DFT results

| crystal | system | functional | remark | excess stress per face along the cell's 7.13 Å edge (positive if tensile) [N/m] | excess stress per face perpendicular to the cell's 7.13 Å edge (positive if tensile) [N/m] | magnitude of the shear excess stress per face along the cell's 7.13 Å edge [N/m] |
|---|---|---|---|---|---|---|
| a free-standing (111) film of 5 cation layers cut from cubic (Fm-3m) HfO2 | with 2 H2O taken up on each face per 44 Å² cell | r²SCAN+rVV10 | not checked against measurements; the film left that phase as it relaxed, and what it became depends on the search | -3.24 | -0.12 | 0.35 |